formula & case & theory & remark & harmonic wavenumber [cm-1] & harmonic wavenumber with D in place of H [cm-1] \\
\hline
α-cristobalite SiO$_2$(101) with a single-silanol density of 4.9 nm⁻² & band of the O-H stretch of weakly hydrogen-bonded OH bonded to Si (the highest in wavenumber of 3 such; one mode per cell) at the reacting site after the step Hf-O-H* + TiCl4 → Hf-O-TiCl3* + HCl (earlier: HfCl4 binds at O-H and loses Cl as HCl, then H2O replaces the grafted group's Cl with OH, releasing HCl (three times)), slab model with a cell area of 1.6 nm² & r2SCAN+rVV10 & such values missed their lab check in r2SCAN+rVV10; the product may have lower forms & 3779 & 2753 \\